[r²SCAN] Ca8PdAu5 intermetallic (space group I-4), neutral gold-site vacancy (V_Au) (site 1 of 2), 28 atoms per supercell: average outward displacement of the defect's nearest neighbors = 0.058 angstrom, maximum host-atom displacement = 0.143 angstrom
[GGA-PBEsol] Fe9PtNi2 intermetallic (space group P4/mmm), neutral iron-site vacancy (V_Fe) (next to 4 Fe and 4 Ni), 24 atoms per supercell: average outward displacement of the defect's nearest neighbors = -0.072 angstrom, maximum host-atom displacement = 0.091 angstrom
[r²SCAN] Y8Pt3PSe4 (space group R-3m), neutral selenium-site vacancy (V_Se) (site 2 of 2), 32 atoms per supercell: average outward displacement of the defect's nearest neighbors = 0.003 angstrom, maximum host-atom displacement = 0.038 angstrom
[r²SCAN] tungsten molybdenum germanide WMoGe4 (space group Cmmm), neutral germanium-site vacancy (V_Ge) (next to 5 Ge, 3 Mo and 2 W), 36 atoms per supercell: average outward displacement of the defect's nearest neighbors = -0.049 angstrom, maximum host-atom displacement = 0.271 angstrom